First-principles data

Q: What does DFT-PBEsol give for a (100)-oriented surface of tetragonal WGeSi (#107) (9.8 Å film)?
A: The density of states within about 0.2 eV of the Fermi level is 0.572 states/eV per atom.

Q: What does DFT-r2SCAN give for the (010) surface of NaY2ScS4 (C2/m) (7.7 Å film)?
A: The density of states within about 0.2 eV of the Fermi level is 0.422 states/eV per atom.

Task: estimate the DFT-PBEsol result for a (11-20)-oriented surface of rhombohedral RuCoAl4 (#166) (6.1 Å film).
Answer: density of states within about 0.2 eV of the Fermi level 0.501 states/eV per atom

Task: estimate the DFT (LDA) result for a sheet of NbWSe4 (Cm) (1 layer).
Answer: density of states within about 0.2 eV of the Fermi level 0.603 states/eV per atom

Task: estimate the DFT-PBE result for a (010) film of TiAl2 (about 12 Å thick, with Ni for the outermost Al).
Answer: density of states within about 0.2 eV of the Fermi level 0.770 states/eV per atom

Q: What does DFT-PBE give for a (10-10)-oriented surface of NiAs-type BiNi (10.7 Å film)?
A: The density of states within about 0.2 eV of the Fermi level is 0.678 states/eV per atom.

Task: estimate the r2SCAN+rVV10 result for a sheet of MoTe2 (P21/m) (2 layers).
Answer: density of states within about 0.2 eV of the Fermi level 0.263 states/eV per atom

Q: What does DFT-r2SCAN give for orthorhombic CoNiGeSi (#31)?
A: The density of states within about 0.2 eV of the Fermi level is 0.315 states/eV per atom.

Task: estimate the DFT (LDA) result for rhombohedral PbCdTe2 (#166).
Answer: density of states within about 0.2 eV of the Fermi level 0.157 states/eV per atom and mean Fermi velocity 5.078 10⁵ m/s

Q: What does LDA (VWN) give for a (100)-oriented surface of orthorhombic GaAl (#39) (4.6 Å film)?
A: The density of states within about 0.2 eV of the Fermi level is 0.494 states/eV per atom.

Task: estimate the WC result for a (100)-oriented surface of tetragonal SrPd2Ge2 (#139) (4.4 Å film).
Answer: density of states within about 0.2 eV of the Fermi level 0.592 states/eV per atom

Q: What does DFT (LDA) give for a (100) film of TiCu (about 8 Å thick)?
A: The density of states within about 0.2 eV of the Fermi level is 1.026 states/eV per atom.